{"formula": "thermal ALD of TiSi2 on Si/Ti-terminated C54-TiSi2(131) (axes a < b < c) from TiBr4, then SiH3CH3", "case": "doses: 10 Pa for 2 s then 100 Pa for 10 s, with 5 s purges", "xc": "a mean-field microkinetic model on RPBE//rev-vdW-DF2 (worse than guessing on published processes)", "remark": "this model missed its lab check; saturation is unsure, as dense layers rebuild the surface; no growth of TiSi2, with solid C favoured; that may be false, as this functional puts deposition too far uphill", "net Si gain per ALD cycle at a substrate temperature of 100 °C [atoms/nm²]": 0.00, "net Ti gain per ALD cycle at a substrate temperature of 100 °C [atoms/nm²]": 0.00, "net Si gain per ALD cycle at a substrate temperature of 200 °C [atoms/nm²]": 0.00, "net Ti gain per ALD cycle at a substrate temperature of 200 °C [atoms/nm²]": 0.00, "net Si gain per ALD cycle at a substrate temperature of 300 °C [atoms/nm²]": 0.016, "net Ti gain per ALD cycle at a substrate temperature of 300 °C [atoms/nm²]": 0.0080}